* non-crystalline InGaZnO₄, O atom (bonded to 2 In and 2 Zn; 2.83 Å from the defect) at an O vacancy (charge 0; the missing O was bonded to 1 In, 1 Ga and 2 Zn; nearest metals Ga at 1.8 Å, In at 2.3 Å, Zn at 2.5 Å, Zn at 2.5 Å and Zn at 3.2 Å): r²SCAN (remark: not checked against measurements; a learned potential made the glass; with the core hole its sign may differ) initial-state O 1s core-level binding energy shift relative to the O average in the defect-free film 0.63 eV, initial-state O 1s core-level binding energy shift relative to the same atom in the defect-free structure 0.18 eV